First-principles data

* V5Ir (Cmmm): LDA (remark: doubtful: it includes the strain energy of another functional's geometry) ΔEf -0.34 eV/atom
* LaZnHfAs3 (P21/m): PBEsol ΔEf -0.93 eV/atom
* ScRhZn3Cd (R3m): r²SCAN ΔEf -0.39 eV/atom
* BaCu2As2 (P4/nmm): PBEsol ΔEf -0.55 eV/atom
* thallium(I) nitrate (R3m): r²SCAN (remark: doubtful: it relaxed to a cell whose proportions differ from the given one's by over 8%) ΔEf -0.57 eV/atom; vs measured: TlNO3 (Pnma): formation enthalpy -242.6 kJ/mol (298.15 K)
* Hf3Mn2In (Cmmm): optPBE-vdW ΔEf -0.10 eV/atom
* trigonal BaSi2 (P-3m1): PET-OMAD-S (machine-learned potential) ΔEf -0.41 eV/atom; vs measured: BaSi2 (Pnma): formation enthalpy -36.6 kcal/mol (298 K)
* ScCo4Zn (F-43m): r²SCAN ΔEf -0.19 eV/atom
* ZrPtCu2 (Cmcm): LDA (remark: doubtful: it includes the strain energy of another functional's geometry) ΔEf -0.47 eV/atom
* YWO4 (C2/c): LDA (remark: doubtful: it includes the strain energy of another functional's geometry) ΔEf -3.09 eV/atom
* TiNiSi4 (P4/mmm): r²SCAN ΔEf -0.37 eV/atom
* CsSrInCl6 (P312): PET-MAD-S 1.6 (machine-learned potential) ΔEf -2.10 eV/atom